We ran rev-vdW-DF2 on r²SCAN+rVV10 geometries on one Ne atom + pristine monolayer graphene (free-standing) (remark: r2SCAN+rVV10 missed its lab check on the few such cases measured; bonds of the sheet break open; partly strain, at r2SCAN+rVV10's lattice constant) and found that its energy at the top of the permeation barrier, measured from the gas-phase level is 15.10 eV and its diffusion barrier through the sheet, starting from the physisorption site is 15.14 eV.
We ran RPBE-D3(0) on r²SCAN+rVV10 geometries on one Cl2 molecule on free-standing graphene with a six-atom hole (one ring) whose 6 rim atoms are replaced by N (remark: r2SCAN+rVV10 missed its lab check on the few such cases measured; partly strain, at r2SCAN+rVV10's lattice constant) and found that its energy at the top of the permeation barrier, measured from the gas-phase level is 1.06 eV, its diffusion barrier through the sheet, starting from the physisorption site is 1.38 eV and its barrier from the energy minimum inside the pore to the highest point along the translocation pathway is 0.54 eV.
We ran RPBE-D3(0) on r²SCAN+rVV10 geometries on one molecule of NO on a suspended single-layer h-BN nanosheet with a V6 pore (one hexagon removed) whose 6 edge atoms are each decorated with one H (remark: r2SCAN+rVV10 missed its lab check on the few such cases measured; the molecule can also react with the sheet; partly strain, at r2SCAN+rVV10's lattice constant) and found that its energy at the top of the permeation barrier, measured from the gas-phase level is 0.94 eV and its diffusion barrier through the sheet, starting from the physisorption site is 1.07 eV.
We ran r²SCAN+rVV10 on one Xe atom on free-standing monolayer h-BN with a four-atom hole (one N and its three neighbours) whose 6 rim atoms are replaced by O (remark: r2SCAN+rVV10 missed its lab check on the few such cases measured) and found that its energy at the top of the permeation barrier, measured from the gas-phase level is 3.20 eV, its adsorption energy at the physisorption minimum (negative for binding) is -0.187 eV and its diffusion barrier through the sheet, starting from the physisorption site is 3.39 eV.